Calculated properties

[r2SCAN+rVV10] Tl2TeO2F4 [C2/m]: volume = 16 Å³/atom
[r2SCAN+rVV10] CsK2PtO2 [Pnnm]: volume = 24 Å³/atom